DFT results

Compound	Space group	System	Functional	Remark	Result
TaMoTe4	-	substitutional Bi on the Te site (Bi_Te) (site 2 of 4) in a sheet, 1 in every 24 substituted	r2SCAN meta-GGA	-	density of states within about 0.4 eV of the Fermi energy 0.368 states/eV per atom
PrCo2Si2	I4/mmm	neutral Co monovacancy (V_Co), 25-atom simulation cell	DFT (PBEsol)	-	density of states within about 0.4 eV of the Fermi energy 1.779 states/eV per atom; spin polarization near the Fermi level 58.05 %; total magnetic moment per cell 8.744 Bohr magnetons; maximum atom-resolved spin moment 1.865 Bohr magnetons
Sc2RhGeSi	C2/m	neutral Sc monovacancy (V_Sc) (6-fold site), 30-atom simulation cell	HSEsol	-	density of states within about 0.4 eV of the Fermi energy 0.371 states/eV per atom
Ta13Mo3	Amm2	neutral He interstitial, 32-atom cell	HSE12s	-	density of states within about 0.4 eV of the Fermi energy 0.859 states/eV per atom
SrPd2SnAs	P4/nmm	neutral Sn monovacancy (V_Sn), 30-atom simulation cell	HSE06 hybrid DFT	-	density of states within about 0.4 eV of the Fermi energy 0.345 states/eV per atom
fcc Ir	Fm-3m	Ag substituting for Ir, 6.25% Ag	r2SCAN meta-GGA	-	density of states within about 0.4 eV of the Fermi energy 0.911 states/eV per atom
La3S4	I-43d	C substituting for S, 1 in 16	DFT (PBEsol)	doubtful: the average over energy may be far from the value at the Fermi level itself, and can even change the other way	density of states within about 0.4 eV of the Fermi energy 0.543 states/eV per atom
Sr2Cu	I4/mcm	Mn substituting for Cu, 1 in 8	DFT (PBEsol)	-	density of states within about 0.4 eV of the Fermi energy 0.903 states/eV per atom; spin polarization near the Fermi level -9.55 %; total magnetic moment per cell 3.943 Bohr magnetons; maximum atom-resolved spin moment 3.883 Bohr magnetons
Mg2Pd9In	P4/mmm	neutral Mg antisite on the Pd site (Mg_Pd) (site 3 of 4), 24-atom simulation cell	r2SCAN meta-GGA	-	density of states within about 0.4 eV of the Fermi energy 0.680 states/eV per atom
InSnSe3	P-1	-	DFT-LDA	doubtful: the average over energy may be far from the value at the Fermi level itself, and can even change the other way	density of states within about 0.4 eV of the Fermi energy 0.224 states/eV per atom
Pd5Al6	C2/m	-	HISS	-	density of states within about 0.4 eV of the Fermi energy 0.245 states/eV per atom
Zr2CrZn	P4/mmm	-	DFT (PBEsol)	-	density of states within about 0.4 eV of the Fermi energy 1.108 states/eV per atom
Zr4Nb2C3N3	C2/m	neutral Nb monovacancy (V_Nb), 36-atom simulation cell	r²SCAN+rVV10	-	density of states within about 0.4 eV of the Fermi energy 0.203 states/eV per atom
SrAuAs	P-6m2	neutral As antisite on the Au site (As_Au), 24-atom simulation cell	vdW-DF2	-	density of states within about 0.4 eV of the Fermi energy 0.196 states/eV per atom
KCu4S3	P4/mmm	-	DFT-LDA	-	density of states within about 0.4 eV of the Fermi energy 0.461 states/eV per atom
Ti2V2GeSi	P4mm	neutral Ge-on-Ti antisite (next to 4 Ge and 1 Si), 24-atom cell	optB88-vdW	-	density of states within about 0.4 eV of the Fermi energy 0.691 states/eV per atom
CaPdRhGe2	I-4m2	-	r²SCAN+SOC	-	density of states within about 0.4 eV of the Fermi energy 0.509 states/eV per atom
Sr4PdZn3	Pmm2	neutral Zn monovacancy (V_Zn) (site 1 of 3), 32-atom simulation cell	vdW-DF-C09	-	density of states within about 0.4 eV of the Fermi energy 0.648 states/eV per atom
Hf3S3Se2Te	P3m1	substitutional Bi on the Te site (Bi_Te), 1 in every 4 substituted	rMS-RPBEl	-	density of states within about 0.4 eV of the Fermi energy 0.205 states/eV per atom
A15 Nb3Sn	-	substitutional Ag on the Nb site (Ag_Nb), 1 in every 24 substituted	HSE06 hybrid DFT	-	density of states within about 0.4 eV of the Fermi energy 0.714 states/eV per atom
1T-VSe2	P-3m1	substitutional Nb on the vanadium site (Nb_V), 1 in every 9 substituted	rVV10	-	density of states within about 0.4 eV of the Fermi energy 0.695 states/eV per atom; spin polarization near the Fermi level 30.07 %; total magnetic moment per cell 6.911 Bohr magnetons; maximum atom-resolved spin moment 0.961 Bohr magnetons
Zr4Zn3Al	P4/mmm	neutral Zn monovacancy (V_Zn) (site 1 of 2), 32-atom simulation cell	r²SCAN+SOC	-	density of states within about 0.4 eV of the Fermi energy 0.725 states/eV per atom
HfTi2VSi8	P1	-	MS-PBEl	-	density of states within about 0.4 eV of the Fermi energy 0.361 states/eV per atom
HfFe2Al	P4/mmm	neutral Hf monovacancy (V_Hf), 32-atom simulation cell	r2SCAN meta-GGA	-	density of states within about 0.4 eV of the Fermi energy 0.597 states/eV per atom; spin polarization near the Fermi level -7.99 %; total magnetic moment per cell 21.22 Bohr magnetons; maximum atom-resolved spin moment 2.555 Bohr magnetons